DFT results

We ran r2SCAN+rVV10 on C16H24Cl2N2O4 (space group P-1) and found that its theoretical band gap is 1.83 eV.
When LaAl₃O₆ (space group No. 15) is calculated with HSE06 hybrid DFT, the theoretical band gap is 5.71 eV.
When CaCd3Br8 (space group R-3m) is calculated with HSE06 hybrid DFT, the theoretical band gap is 4.09 eV.
When AgInSiSe₄ (space group No. 82) is calculated with HSE06 hybrid DFT, the theoretical band gap is 2.36 eV.
We ran HSE06 hybrid DFT on Ag2OsBr6 (space group R-3) and found that its theoretical band gap is 1.17 eV.
We ran HSE06 hybrid DFT on K3CeU2Se6 (space group C2/m) and found that its theoretical band gap is 1.02 eV.
We ran HSE06 hybrid DFT on LiThF₅ (space group No. 88) and found that its theoretical band gap is 9.36 eV.
When BaYF₅ (space group No. 15) is calculated with r2SCAN meta-GGA, the theoretical band gap is 7.19 eV.
When C4H6O2S2 (space group P-1) is calculated with HSE06 hybrid DFT, the theoretical band gap is 3.68 eV.
We ran HSE06 hybrid DFT on MnGe₁₃Si₁₇P (space group No. 6) and found that its theoretical band gap is 0.37 eV.
We ran HSE06 hybrid DFT on (NO₂)SbF₆ (space group No. 65) and found that its theoretical band gap is 6.08 eV.
We ran HSE06 hybrid DFT on Rb₆BiSb (space group No. 187) and found that its theoretical band gap is 0.45 eV.
When PrRhSn (space group No. 189) is calculated with r2SCAN meta-GGA (remark: 4f levels left out), the theoretical band gap is 0.00 eV.
When C₈H₄MnO₄ (space group No. 13) is calculated with HSE06 hybrid DFT, the theoretical band gap is 3.48 eV.
When RbDyMo₂O₈ (space group No. 164) is calculated with HSE06 hybrid DFT (remark: 4f levels left out), the theoretical band gap is 5.55 eV.
When Sr₂ErGaS₅ (space group No. 36) is calculated with r2SCAN meta-GGA (remark: 4f levels left out), the theoretical band gap is 2.27 eV.